Formula & Case & Theory & Remark & Shortest Si-O bond length between adsorbate and surface [angstrom] & Largest Δd(Si-H) on adsorption [angstrom] \\
\hline
SiH3 adsorbed on amorphous Al2O3 with 7.2 OH per nm² & coverage 0.90 per nm², intact & r²SCAN+rVV10 & one small patch, and a learned potential made the glass; the surface is metastable, as it has a lower form & 1.70 & -0.006 \\